Computed values

Pb3O4 [P42/mbc], on the r2SCAN structure by mTASK → calculated band gap 2.2 eV [measured: band gap = 2.14 eV (red lead)]